crystal	system	functional	remark	result
amorphous Ga2O3	Ga atom (bonded to 5 O; to 4 O without the defect; 3.31 Å from the defect) at interstitial H (charge -1; as H on metal; nearest metals Ga at 1.6 Å, Ga at 2.2 Å, Ga at 2.5 Å, Ga at 2.6 Å and Ga at 3.2 Å)	HSE06 on r2SCAN geometries	such values missed their lab check; a learned potential made the glass; usually not the lowest form at this charge; includes a lasting rearrangement of the glass	⁷¹Ga C_Q -15.0 MHz
polar orthorhombic (Pca21) Hf0.5Zr0.5O2 with Zn on 3.12% of the cation sites and compensating vacancies on 1.56% of the O sites	stress-free, one quasi-random Zr16Hf15ZnO63 cell	PBEsol	not checked against measurements	B_H 204 GPa; modulus of rigidity (Hill average) 100 GPa
gaseous CdBr2	name: cadmium dibromide	ωB97X-D3(BJ)	-	center-to-ligand Cd-Br separation 2.391 Å; angle between two Cd–Br bonds 180 °
GaS/GaS bilayer at 0° twist with its top layer translated halfway from AbbA BccB to AbbA CaaC registry	sites lettered from the bottom, anions in capitals, in an applied vertical field D/ε0, positive upward, atoms held fixed	r2SCAN+rVV10	not checked against measurements	energy relative to AbbA BccB stacking at 2 V/nm 13.08 meV per unit cell
reaction Rh(EtCp)(cod)* + O* → Rh(cod)* + cyclo[C(CH2CH3)(O)CHCHCHCH]* on Rh(111)	cod: 1,5-cyclooctadiene	RPBE//rev-vdW-DF2	the path may rise further; only an estimate, as no saddle converged	activation energy relative to the separately adsorbed reactants 0.68 eV
the reaction WO2Cl2(g) + 10 SiH3Cl(g) → WSi2(s) + 6 SiCl2(g) + 2 SiO(g) + 15 H2(g)	-	rev-vdW-DF2	this method missed its lab check, putting depositions too far uphill	electronic energy change of the reaction, ΔE 8.41 eV; Gibbs free energy of reaction at 200 °C and 1 bar partial pressure of each gas 0.64 eV; Gibbs free energy of reaction at 300 °C and 1 bar partial pressure of each gas -0.80 eV; Gibbs free energy of reaction at 400 °C and 1 bar partial pressure of each gas -2.25 eV
amorphous In-Zn oxide (In:Zn = 1:1)	In atom (bonded to 5 O at 2.03 to 2.21 Å), defect-free, quenched sample 2	LAK on r2SCAN geometries	such values missed their lab check, which had only other elements; a learned potential made the glass; the sign means little, as η is near 1	indium-115 quadrupolar coupling C_Q 197 MHz
amorphous 4:1:1 indium-gallium-zinc oxide	In atom (bonded to 5 O; 2.67 Å from the defect) at interstitial H (charge +1; as a hydroxyl; nearest metals Ga at 2.4 Å, In at 2.7 Å, In at 2.7 Å, Ga at 2.9 Å and Ga at 3.1 Å)	HSE06 on r2SCAN geometries	such values missed their lab check, which had only other elements; a learned potential made the glass	indium-115 quadrupolar coupling C_Q 395 MHz
Ga2S3 monolayer in the α-In2Se3 structural family	at +4% biaxial strain, uniform polarization reversal at fixed lattice	LDA	not checked against measurements	switching barrier 76.85 meV per 5-atom cell
third transition state in the aqueous cleavage of the Si-O bond of Si(OH)3-OH by H2O2 (keeping its O-O bond)	3 further explicit waters, etchant at 1 mol/L, associative path; at this point: Si-O breaks	B3LYP-D4/C-PCM	-	r(Si–O_leaving) 2.305 Å; magnitude of the imaginary wavenumber 151 1/cm
amorphous Si2N2O surface terminated with 1.7 NH2, 3.4 OH and 3.4 NH groups per nm²	reaction N-H* + MoOCl4 → N-MoOCl3* + HCl, 1.18 nm² cell	optB88-vdW//r2SCAN+rVV10	r2SCAN+rVV10 missed its lab check on barriers; a lower path may exist; its edge-sharing tetrahedra may be unusually reactive; one patch of a glass that a learned potential made; other bonds change too; the slab has a lower form	reaction barrier from the adsorbed state 0.87 eV; saddle-point energy relative to the isolated reactants -0.34 eV
amorphous In-Ga-Zn oxide (In:Ga:Zn = 1:1:2)	O atom (neighbours Ga at 1.88 Å (which has 4 O), In at 2.05 Å (5 O), In at 2.18 Å (4 O); 2.8 Å from the defect) at an O vacancy (charge +1; the missing O was bonded to 3 In and 1 Zn; nearest metals Zn at 1.9 Å, In at 2.1 Å, In at 2.4 Å, In at 2.7 Å and Zn at 3.6 Å)	r2SCAN	a learned potential made the glass; it may ionize in a larger cell; this form is never the stable one in HSE06	local s spin magnetization inside the PAW sphere 0.013 electrons; p component of the local spin magnetization in the PAW sphere 0.050 electrons